Simulation summary

Within HISS, Al on Hf's site next to interstitial H in monoclinic HfO2 (space group P21/c) (net spin 1 μB at charge +1 and 0 μB at charge 0) (remark: the same atoms are lower as another defect; the host also self-traps holes; such barriers missed their lab check, and real ones can be far lower) is found to have a classical hole-capture energy barrier from the crossing of the configuration-coordinate curves, initial charge 0 of 0.03 eV and a non-radiative hole-capture barrier by Marcus theory, starting from charge state 0 of 0.03 eV.

Within HISS, an Ag_i center in beta-trisilicon tetranitride (net spin 0 μB at charge +1 and 1 μB at charge 0) (remark: such barriers missed their lab check, and real ones can be far lower) is found to have a classical electron trapping barrier from configuration-coordinate potential energy curves, defect charge +1 before capture of 0.11 eV and a Marcus-theory energy barrier to electron capture, initial charge +1 of 0.08 eV.

Within HISS, a Mg_Si center in 4H-carborundum (on the quasi-cubic site of Si, net spin 3 μB at charge +1 and 2 μB at charge 0) (remark: such barriers missed their lab check, and real ones can be far lower) is found to have a classical hole-capture energy barrier from the crossing of the configuration-coordinate curves, initial charge 0 of 0.01 eV and a non-radiative hole-capture barrier by Marcus theory, starting from charge state 0 of 0.01 eV.

Within r2SCAN, a H_i-O_i pair in InGaZnO4 (indium gallium zinc oxide) (space group P2/m, No. 10) (with its cations ordered, net spin 1 μB at charge +2 and 0 μB at charge +1, in a metastable form at charge +1) (remark: the pair isn't bound at some charges; one vibration describes it poorly; one charge would lose its carrier to a band; such barriers missed their lab check, and real ones can be far lower) is found to have a classical electron trapping barrier from configuration-coordinate potential energy curves, defect charge +2 before capture of 0.51 eV.

An Ag_Ga center in GaN (gallium mononitride) (net spin 1 μB at charge -1 and 0 μB at charge -2, in a metastable form at charge -1) was studied in HSE06 (remark: the carrier changes its orbital on the way; from an extrapolated curve; such barriers missed their lab check, and real ones can be far lower), where its classical hole-capture energy barrier from the crossing of the configuration-coordinate curves, initial charge -2 equals 1.11 eV.

Within HSE06, a Ga_Si-Pt_Si pair in Si (elemental silicon) (net spin 0 μB at charge +1 and 1 μB at charge 0) (remark: from an extrapolated curve; such barriers missed their lab check, and real ones can be far lower) is found to have a classical electron trapping barrier from configuration-coordinate potential energy curves, defect charge +1 before capture of 0.64 eV and a classical hole-capture energy barrier from the crossing of the configuration-coordinate curves, initial charge 0 of 0.22 eV.